Simulation summary

Within vdW-DF2, monoclinic WNiO4 is found to have a strong-absorption onset (α = 10 μm⁻¹) of 2.456 eV, a reflectance (589 nm) of 25.77 %, a refractive index at 589 nm of 3.040, an imaginary part of the refractive index at 589 nm of 0.243, a refractive index at 193 nm of 1.754 and an imaginary part of the refractive index at 193 nm of 1.093.
Sn2CaTe3 in P-3m1 was studied in LDA, where its strong-absorption onset (α = 10 μm⁻¹) equals 1.410 eV, its reflectance (589 nm) equals 58.62 %, its refractive index at 589 nm equals 5.851, its imaginary part of the refractive index at 589 nm equals 3.101, its refractive index at 193 nm equals 1.095 and its imaginary part of the refractive index at 193 nm equals 1.453.
ScB3N4 in P-43m (P-42m order) was studied in OFR2, where its strong-absorption onset (α = 10 μm⁻¹) equals 3.729 eV, its reflectance (589 nm) equals 20.49 %, its refractive index at 589 nm equals 2.654, its imaginary part of the refractive index at 589 nm equals 0.000 and its refractive index at 193 nm equals 2.466.
BiPbSe2F in P4/nmm was studied in SCAN+rVV10, where its strong-absorption onset (α = 10 μm⁻¹) equals 1.092 eV, its reflectance (589 nm) equals 49.74 %, its refractive index at 589 nm equals 3.078, its imaginary part of the refractive index at 589 nm equals 2.805, its refractive index at 193 nm equals 1.124 and its imaginary part of the refractive index at 193 nm equals 1.779.
SrGe3Te4 in Pm was studied in revTPSS, where its strong-absorption onset (α = 10 μm⁻¹) equals 1.048 eV, its reflectance (589 nm) equals 50.53 %, its refractive index at 589 nm equals 4.342, its imaginary part of the refractive index at 589 nm equals 2.564, its refractive index at 193 nm equals 1.152 and its imaginary part of the refractive index at 193 nm equals 1.993.
Within HSE06+D3, HgBrI in Cmc2_1 (at 2 GPa) is found to have a strong-absorption onset (α = 10 μm⁻¹) of 3.630 eV, a reflectance (589 nm) of 16.07 %, a refractive index at 589 nm of 2.338, an imaginary part of the refractive index at 589 nm of 0.000, a refractive index at 193 nm of 2.301 and an imaginary part of the refractive index at 193 nm of 1.692.
Within HSEsol, Ca3SrPo4 in Pm-3m (+1.5% biaxial strain in the (110) plane, other dimensions held) is found to have a strong-absorption onset (α = 10 μm⁻¹) of 3.009 eV, a reflectance (589 nm) of 23.00 %, a refractive index at 589 nm of 2.843, an imaginary part of the refractive index at 589 nm of 0.001, a refractive index at 193 nm of 1.519 and an imaginary part of the refractive index at 193 nm of 2.452.
RuYSr2O6 in C2/m was studied in TM, where its strong-absorption onset (α = 10 μm⁻¹) equals 1.947 eV, its reflectance (589 nm) equals 25.65 %, its refractive index at 589 nm equals 2.905, its imaginary part of the refractive index at 589 nm equals 0.617, its refractive index at 193 nm equals 2.366 and its imaginary part of the refractive index at 193 nm equals 0.862.
Bi2SiN2O2 in P-3m1 (on the lattice of Bi2CN2O2) was studied in SCAN, where its strong-absorption onset (α = 10 μm⁻¹) equals 1.619 eV, its reflectance (589 nm) equals 26.87 %, its refractive index at 589 nm equals 2.941, its imaginary part of the refractive index at 589 nm equals 0.746, its refractive index at 193 nm equals 2.089 and its imaginary part of the refractive index at 193 nm equals 1.820.
Within PBEsol, Ga2ZnS2TeSe in P1 (+1.6% uniaxial strain along [001]) is found to have a strong-absorption onset (α = 10 μm⁻¹) of 2.293 eV, a reflectance (589 nm) of 31.00 %, a refractive index at 589 nm of 3.495, an imaginary part of the refractive index at 589 nm of 0.237, a refractive index at 193 nm of 1.816 and an imaginary part of the refractive index at 193 nm of 2.251.
Cu2B2S3Se in Pc (+3% uniaxial strain along [100], other dimensions held) was studied in PBEsol, where its strong-absorption onset (α = 10 μm⁻¹) equals 2.657 eV, its reflectance (589 nm) equals 31.30 %, its refractive index at 589 nm equals 3.539, its imaginary part of the refractive index at 589 nm equals 0.037, its refractive index at 193 nm equals 2.751 and its imaginary part of the refractive index at 193 nm equals 1.717.
Within HSE06, CdI3 in C2 (+1.6% biaxial strain in the (100) plane) is found to have a strong-absorption onset (α = 10 μm⁻¹) of 3.123 eV, a reflectance (589 nm) of 15.36 %, a refractive index at 589 nm of 2.289, an imaginary part of the refractive index at 589 nm of 0.000, a refractive index at 193 nm of 1.882 and an imaginary part of the refractive index at 193 nm of 0.578.